Simulation summary

* Zn2Sn2Sb3As (C2): HSE06 calculated bandgap energy 0.5 eV
* Ca₃TeSe₂ (Immm, No. 71): HSE06 calculated bandgap energy 2.5 eV
* PbHg₁₀TcSe₄S₈ (P1, No. 1): HSE06 calculated bandgap energy 0.5 eV
* Li7Pt2Ag9Sn6 (P3m1): r2SCAN calculated bandgap energy 0.0 eV
* KTeO₃F (P2₁/c, No. 14): HSE06 calculated bandgap energy 4.4 eV
* Zr₂TaSi (P4₂/n, No. 86): r2SCAN calculated bandgap energy 0.0 eV
* ordered RuTe₀.₂₅Se₁.₇₅ (R3, No. 146), start: r²SCAN: GW (G0W0@r²SCAN) calculated bandgap energy 0.5 eV
* K7AgV8Te8O48 (P-3): r2SCAN calculated bandgap energy 1.1 eV